First-principles data

| Crystal | Space group | Case | Functional | Remark | Result |
|---|---|---|---|---|---|
| HgPb4SSe4 | R3m | - | HSE06 | - | formation enthalpy -0.38 eV atom⁻¹ |
| fcc Ar | - | - | LDA | doubtful: the pseudopotential, basis or grid may have caused an error | volume per atom 28.7 Å³/atom |
| tetragonal Al$_2$GeSe | I$\bar{4}$2d | (001) biaxial strain, ε = -2.4% | r²SCAN+D3(BJ) | - | theoretical E$_g$ (direct) 1.750 eV |
| orthorhombic Pt-Cu-Al compound PtCu$_3$Al | Imm2 | - | HSE06 | - | volume per atom 13.0 Å³/atom |